Computed values

Q: What does r²SCAN on r²SCAN+rVV10 geometries give for a Cl atom (in AlCl2; bonded to Al) of reacted AlCl3 (split into AlCl2 (on Hf and O) and Cl (on Hf)) on bare monoclinic-phase HfO2 (001) substrate (coverage 0.95 × 10¹⁴ cm⁻²) (remark: the surface is metastable, as it has a lower form; other products may be lower)?
A: The Bader charge on Cl in the ground state is -0.80 e, the Bader atomic charge q(Cl) in the core-hole final state, hole charge counted is 0.05 e and the core-hole-induced increase in the adsorbate's Bader electron count (overestimates CT) is 0.16.

Q: What does r²SCAN+rVV10//rev-vdW-DF2 give for the surface reaction SiBr2I2_ads → SiBrI2_ads + Br_ads on tetragonal MoSi2(110) terminated by both Mo and Si atoms (remark: not checked against measurements)?
A: The energy change of the surface reaction, each species adsorbed on its own is -0.82 eV.